{"formula": "InMe3 adsorbed on fluorinated MgO(111), with 13.1 bridging F per nm²", "case": "undissociated, 1.09 molecules/nm²", "xc": "r²SCAN+rVV10", "shortest nonbonded distance from adsorbate In to surface F [Å]": 2.77}
{"formula": "Pca2₁ ZrO₂ with 3.12% V on cation sites and 1.56% N on anion sites", "case": "zero stress, one Zr₃₁VO₆₃N special quasirandom structure (SQS)", "xc": "DFT (LDA)", "remark": "not checked against measurements", "mean optical permittivity": 5.63}
{"formula": "wurtzite GaN", "sg": "P63mc", "case": "Sr on Ga's site, charge +1, spin 1, about Cs symmetry", "xc": "DD-PBE0 on HSE06 geometries", "net spin on all the Ga atoms [electrons]": -0.03, "net spin on all the N atoms [electrons]": 1.94, "net spin on all the Sr atoms [electrons]": 0.09}
{"formula": "NH₂NH on CO-precovered Mo(110) (12.5 CO/nm²)", "case": "in-plane cell area 1.12 nm²", "xc": "rev-vdW-DF2", "net Bader charge on the adsorbate [e]": -0.29, "work function change on adsorption [eV]": -0.06, "highest harmonic wavenumber of the adsorbate [cm-1]": 3323}
{"formula": "HfZrO4", "sg": "Cmmm", "case": "Ce on Zr's site", "xc": "r²SCAN with HSE06 band edges", "remark": "less sure for a partly filled d or f shell; the host's gap may be too narrow; not checked against measurements", "transition level above valence band (0/-1) [eV]": 3.58, "transition level below conduction band (0/-1) [eV]": 1.71}
{"formula": "Al2O3 on 4H-SiC(0001)", "case": "Al atom (bonded to 1 H at 1.52 Å and 3 O at 1.74 to 1.80 Å; bonded to the added H; 2.4 Å into the amorphous Al2O3 from the interface at the Si face (0001) of 4H-SiC) at interstitial H (charge -1; 2.9 Å into the amorphous Al2O3 from the interface at the Si face (0001) of 4H-SiC) in a stack", "xc": "PBEsol ΔSCF on HSE06 geometries", "remark": "atoms' shifts narrowly missed their lab check; one small model of the interface; includes a wider rearrangement of the stack; the frozen core made Al's shifts 12% off in test molecules", "core-level Al 2p binding-energy shift (relative to the same atom without the defect) [eV]": -1.45, "initial-state part of the Al 2p shift (relative to the same atom without the defect) [eV]": -1.38, "final-state (screening) part of the Al 2p shift (relative to the same atom without the defect) [eV]": -0.07}
{"formula": "uncoated rutile-phase SnO₂(110)", "case": "ordered monolayer of the sulfonic acid C4H10O3S (R-SO3H → RSO3* + H*, R = butyl, H* on a surface anion), 2-molecule cell, 4.66 molecules/nm²", "xc": "optB88-vdW on rev-vdW-DF2 geometries", "remark": "this kind of calculation missed its lab check; sensitive to the slab's thickness; such changes were mostly too negative; not every molecule is bonded to the surface", "change in work function on coating (the step in the vacuum level, with no band bending) [eV]": -0.64}
{"formula": "interstitial O₂ in amorphous Ga-Zn-O (Ga:Zn = 5:1)", "case": "void-adjacent site where it sits as triplet O₂ in charge state 0, neither O bonded to a metal", "xc": "HISS", "remark": "a learned potential made the glass; not checked against measurements, and a related check on crystals missed; one site in one model", "transition level below conduction band (0/-2) [eV]": 1.42, "transition level below conduction band (-1/-2) [eV]": 1.38}
{"formula": "Ru(Me-amd)2(CO)2 adsorbed on Al-terminated RuAl(100) precovered with 2.5 CH3 per nm²", "case": "1.61 nm² cell, Me-amd: N,N'-dimethylacetamidinate", "xc": "rev-vdW-DF2", "net Bader charge on the adsorbate [e]": -2.02, "work function change on adsorption [eV]": -0.97, "highest harmonic wavenumber of the adsorbate [cm-1]": 3093}
{"formula": "o-HfO₂", "sg": "Pca2₁, #29", "case": "Si_{Hf}–Ti_{Hf}, charge -3, spin 3/2, about C1 symmetry, nucleus: Si with 3 O at 1.67 to 1.70 Å, part of the defect, 3.24 Å from the atom with the most spin", "xc": "r²SCAN on HSE06 geometries", "remark": "a state with opposed spins is lower; the ground state is unsure; the electron may be partly the host's own; the isotropic part lacks core polarization", "isotropic ²⁹Si hyperfine coupling a [MHz]": -539, "axial ²⁹Si hyperfine coupling b (A∥ = a + 2b) [MHz]": -19.8}
{"formula": "zinc-blende CdS", "sg": "F-43m", "case": "interstitial Pd", "xc": "r²SCAN with HSE06 band edges", "remark": "a lower state may be missing; such peaks were too low in GaN", "emission peak if radiative (electron capture at charge +1) [eV]": 0.80}
{"formula": "aqueous germanium–hydrogen bond oxidation in the Ge(SiH₃)₃–H cluster model of SiGe with ClO⁻ as the oxidizing agent", "case": "3 additional explicit water molecules, 1 M etchant, single-step oxidation", "xc": "r²SCAN-D4/SMD//B3LYP-D4", "remark": "this method missed its lab check; the change with temperature is unreliable; B3LYP-D4 and ωB97M-V disagree, so the saddle may be misplaced; only the oxidant's O transfer was searched, and its Cl transfer may be much faster; ωB97M-V's barriers for Ge and SiGe are far above those from measured etch rates", "log10 of the Eyring rate per bond in s⁻¹ (80 °C, 1 mol/L of etchant)": 2.6}
{"formula": "2H-AlN", "case": "Hf_{Al}, M_tot = 1 μ_B at q = 0, M_tot = 2 μ_B at q = -1", "xc": "HSE06 + one-dimensional multiphonon theory", "remark": "the spin is unsure; such values missed their lab check badly, and real capture can be far faster", "direct multiphonon capture cross-section at 300 K (electron capture at charge 0) [cm²]": 4.3e-17, "direct multiphonon capture cross-section at 150 K (electron capture at charge 0) [cm²]": 5.3e-18, "direct multiphonon capture cross-section at 450 K (electron capture at charge 0) [cm²]": 1.2e-16, "direct multiphonon capture coefficient at 300 K (electron capture at charge 0) [cm³/s]": 9.2e-10, "activation energy of the capture cross-section near 300 K (electron capture at charge 0) [eV]": 0.07}
{"formula": "amorphous mixed oxide of indium, gallium and zinc in the atomic proportions 1:2:1", "case": "O atom (bonded to 1 In and 3 Zn; 3.51 Å from the defect) at an O vacancy holding one H (charge +1; as H on metal; the missing O was bonded to 1 In, 1 Ga and 1 Zn; nearest metals Ga at 1.8 Å, Zn at 2.3 Å, In at 2.6 Å, Ga at 3.2 Å and Zn at 3.3 Å)", "xc": "DFT-r2SCAN", "remark": "not checked against measurements; a learned potential made the glass; without the cell's charged background, about 0.2 eV higher per unit of positive charge; with the core hole its sign may differ", "initial-state O 1s binding-energy shift (relative to its element's mean in the defect-free film) [eV]": 0.93, "initial-state O 1s binding-energy shift (relative to the same atom without the defect) [eV]": 0.38}
{"formula": "CHOH* ⟶ HCO* + H* on the Si-terminated ZrSi₂(021) surface (c < a < b)", "xc": "optB88-vdW//rev-vdW-DF2", "remark": "not checked against measurements", "reaction energy (each species adsorbed separately) [eV]": -0.72}
{"formula": "surface reaction RhCl(CO)(ads) → RhCl(ads) + CO(ads) on Rh(211) at an initial CO coverage of 5.6 nm⁻²", "case": "in-plane cell area 1.07 nm²", "xc": "RPBE//rev-vdW-DF2", "remark": "this method puts whole depositions too far uphill; an adsorbed state may be short-lived", "reaction energy (each species adsorbed separately) [eV]": 0.03}
{"formula": "ordered In₀.₇₅Al₀.₂₅As", "sg": "P4̄3m, #215", "case": "Re_{Al}, alloy with ordered site occupancies", "xc": "r²SCAN+rVV10", "distance from the Re atom to its nearest neighbour, As (charge +2) [Å]": 2.40, "displacement of the Re atom from the lattice site (charge +2) [Å]": 0.01, "distance from the Re atom to its nearest neighbour, As (charge +1) [Å]": 2.40, "displacement of the Re atom from the lattice site (charge +1) [Å]": 0.01, "distance from the Re atom to its nearest neighbour, As (charge 0) [Å]": 2.40, "displacement of the Re atom from the lattice site (charge 0) [Å]": 0.01}
{"formula": "free pair of neutral lutetium and rhenium atoms", "case": "lowest electronic state found, relative to the separated-atom limit", "xc": "scalar-relativistic ωB97M-V", "remark": "not checked against measurements; lacks spin-orbit coupling, which matters here", "interaction energy (1.1 Å apart) [eV]": 154.4, "interaction energy (1.2 Å apart) [eV]": 93.51, "interaction energy (1.3 Å apart) [eV]": 56.62, "interaction energy (1.4 Å apart) [eV]": 33.99, "interaction energy (1.5 Å apart) [eV]": 20.18, "interaction energy (1.6 Å apart) [eV]": 11.94}
{"formula": "N substituting for O near the a-HfO₂/a-InGa₃Zn₂O₈ interface", "case": "1.9 Å from interface 1 in a-HfO₂, coordinated by 3 Hf and 1 Zn", "xc": "DFT-r2SCAN", "remark": "one site in one model; includes a wider rearrangement of the stack; not converged with the cell's size; the same calculation in HSE06 missed its lab check", "transition level above valence band of amorphous InGa3Zn2O8 (+5/+4) [eV]": 1.08}
{"formula": "Co", "sg": "Fm3̄m, #225", "case": "{100}-microfaceted close-packed step (A step) on the (111) surface, non-reconstructed (335) vicinal slab, 1 ML step height, 7.8 Å terrace width", "xc": "RPBE on rescaled PBEsol geometries", "remark": "the same calculation in r2SCAN+rVV10 missed its lab check", "step formation energy per period [meV]": 422, "step formation energy per length [meV/Å]": 168.0}
{"formula": "a-InGaZnO₄ with OH coverage of 6.9 nm⁻²", "case": "O atom (in C4H13N2OZr; bonded to H and Zr; accepting an H bond from O) of the adsorbed product of the step O-Zr(NMe2)3* + H2O → O-Zr(NMe2)2(OH)* + HNMe2 (earlier: Zr(NMe2)4 binds at O-H and loses NMe2 as HNMe2), surface coverage 0.86 nm⁻²", "xc": "HSE06 ΔSCF on r²SCAN+rVV10 geometries", "remark": "its lab check passed, but had no case like this; one small patch, and a learned potential made the glass; the surface is metastable, as it has a lower form; the product may have lower forms", "core-level O 1s binding energy (from the vacuum level of the adsorbate-free surface, calibrated to one measured line) [eV]": 536.03, "core-level O 1s binding-energy shift (relative to the substrate's own line) [eV]": 1.50}
{"formula": "borophosphosilicate glass with three B and two P to 14 Si (modelled as Si28B6P4O75)", "case": "reaction B-O + CH3OH → B-OCH3 + H-O of one molecule with one B-O bond, at one 1.35 Å bond picked as typical, with the attacked B bonded to 3 O, and the leaving O to 1 B and 1 Si at an angle of 149° to the bond", "xc": "PBE0-D3(BJ) on r²SCAN+rVV10 geometries", "remark": "barely checked against measurements; the glass is a bond-switching model; probably about 0.2 eV too low, to judge by coupled cluster on molecules; the attacked bond doesn't fully break", "activation barrier (from the molecule's lowest state beside the bond) [eV]": 1.28}
{"formula": "IrSi", "sg": "Pnma, #62", "case": "K_{Si}", "xc": "RPBE on r²SCAN geometries", "remark": "not checked against measurements; may not be converged with the cell's size", "solution energy (against bulk K and bulk Si) [eV]": 6.14}
{"formula": "beta-Si₃N₄", "case": "C_{Si}–Vac_{N}, N site surrounded by 3 Si atoms averaging 1.73 Å away, m_tot(q = +2) = 1 μB, m_tot(q = +1) = 0 μB", "xc": "DD-r²SCAN", "remark": "one charge is never the lowest (negative U); such values missed their lab check", "relaxation energy (charge +2, from the geometry of charge +1) [eV]": 1.49, "Huang Rhys factor (charge +2, from the geometry of charge +1)": 38, "effective phonon energy (charge +2, along the +2/+1 configuration coordinate) [meV]": 35, "relaxation energy (charge +1, from the geometry of charge +2) [eV]": 1.79, "Huang Rhys factor (charge +1, from the geometry of charge +2)": 35, "effective phonon energy (charge +1, along the +2/+1 configuration coordinate) [meV]": 47}